When a 2D form of MoSSe (uniaxially strained in-plane by +0.5%, normal to a shortest lattice vector) is calculated with DFT (PBEsol), the average nearest-neighbor distance is 2.435 Å, the thickness t measured between outermost atomic centres is 3.220 Å, the d_min(S–first shell) is 2.397 Å, the largest S–ligand distance in the first coordination shell is 2.401 Å and the lateral strain ε_lat (in-plane) is -0.108 %.
We ran DFT (PBE) on CaCd2ZnO4 in #156 (remark: doubtful: it includes the strain energy of another functional's geometry) and found that its heat of formation is -1.46 eV atom⁻¹.
When a sheet of CdMg3O4 is calculated with RPBE, the directional harmonic mean hole mass ⟨1/m_h*⟩⁻¹ is 1.701 m_e.
We ran PBE+D3(BJ) on SnPtS4 in #10 (-1% isotropic strain within the (001) plane) and found that its V/N is 19.7 Å³ per atom.
When GaAl3O6 in #148 is calculated with PBEsol+D3(BJ), the mean electronic dielectric constant ε_∞ is 3.358, the directionally averaged long-wavelength refractive index is 1.832 and the n_e − n_o is -0.079.
We ran PET-MAD-S 1.6 (machine-learned potential) on InGaN2 in P3m1 and found that its C44 is 62.59 GPa, its Poisson's ratio (Voigt–Reuss–Hill average) is 0.299, its Vickers hardness (empirical model) is 11.14 GPa, its longitudinal acoustic velocity (polycrystalline average) is 6.258 km s⁻¹, its speed of sound (shear waves, polycrystal) is 3.352 km s⁻¹ and its Θ_D (elastic) is 468.8 K.
When Co3Ni2Si10 in #166 (-3% isotropic strain within the (11-20) plane) is calculated with GFN1-xTB (tight binding), the ΔE vs. the undeformed cell is 16.88 meV per atom and the mean biaxial stress (tension positive) is -6.809 GPa.
When B2 ScAl in #221 is calculated with DFT (r2SCAN), the N(E) within ~0.2 eV of E_F is 0.378 states/eV per atom and the average v_F is 5.006 10⁵ m/s.